Crystal	Symmetry	Case	Theory	Remark	Density of states within about 0.2 eV of the Fermi level [states/eV per atom]
RbCd4As3	R-3m	+2% biaxial strain in the (0001) plane	PBE	doubtful	0.048